Calculated properties

CsAgYBr5 [C2/c] by r2SCAN+rVV10 -> field gradient Vzz (Cs) 5.45 ×10²¹ V/m², field gradient's asymmetry (Cs) 0.99, quadrupole coupling size (Cs) 0.452 MHz, highest NQR line (Cs) 0.087 MHz, field gradient Vzz (Ag) -3.72 ×10²¹ V/m², field gradient's asymmetry (Ag) 0.70
YIn7 [Fm-3m] by r²SCAN -> field gradient Vzz (Y) 0.00 ×10²¹ V/m²
CsRbGeSe2S [C2/m, no. 12] by r2SCAN+rVV10 -> field gradient Vzz (Cs) 5.19 ×10²¹ V/m², field gradient's asymmetry (Cs) 0.60, quadrupole coupling size (Cs) 0.430 MHz, highest NQR line (Cs) 0.089 MHz, field gradient Vzz (Rb) 2.77 ×10²¹ V/m², field gradient's asymmetry (Rb) 0.01
In4Bi3 [R-3, no. 148] by r2SCAN+rVV10 -> field gradient Vzz (Bi) -16.4 ×10²¹ V/m², field gradient's asymmetry (Bi) 0.24, quadrupole coupling size (Bi) 167 MHz, highest NQR line (Bi) 27.8 MHz
FeV3O8 [P-1, no. 2] by r2SCAN+U -> field gradient Vzz (Fe) -2.60 ×10²¹ V/m², field gradient's asymmetry (Fe) 0.75
ScRhGe [P4/nmm, no. 129] by r²SCAN -> field gradient Vzz (Ge) -5.43 ×10²¹ V/m², field gradient's asymmetry (Ge) 0.00, quadrupole coupling size (Ge) 25.8 MHz, highest NQR line (Ge) 4.29 MHz
ZrPdZn [P63/mmc] by r²SCAN -> field gradient Vzz (Zr) 8.30 ×10²¹ V/m², field gradient's asymmetry (Zr) 0.00, quadrupole coupling size (Zr) 35.3 MHz, highest NQR line (Zr) 10.6 MHz, field gradient Vzz (Pd) 9.56 ×10²¹ V/m², field gradient's asymmetry (Pd) 0.00
FePt5 [Amm2, no. 38] by r²SCAN -> field gradient Vzz (Fe) 3.73 ×10²¹ V/m², field gradient's asymmetry (Fe) 0.18
La2Ni3Ga5 [Ibam, no. 72] by r²SCAN -> field gradient Vzz (La) -2.17 ×10²¹ V/m², field gradient's asymmetry (La) 0.11, quadrupole coupling size (La) 10.8 MHz, highest NQR line (La) 2.32 MHz
LaMgNiSi2 [I-4m2, no. 119] by r²SCAN -> field gradient Vzz (Si) -2.32 ×10²¹ V/m², field gradient's asymmetry (Si) 1
Cs2ReClF6 [C2/m, no. 12] by r²SCAN -> field gradient Vzz (Cs) -3.28 ×10²¹ V/m², field gradient's asymmetry (Cs) 0.73, quadrupole coupling size (Cs) 0.272 MHz, highest NQR line (Cs) 0.055 MHz, field gradient Vzz (Re) -26.2 ×10²¹ V/m², field gradient's asymmetry (Re) 0.06
K3VO2(SO4)2 [P21] by r²SCAN -> field gradient Vzz (V) -6.56 ×10²¹ V/m², field gradient's asymmetry (V) 0.23, quadrupole coupling size (V) 8.25 MHz, highest NQR line (V) 1.76 MHz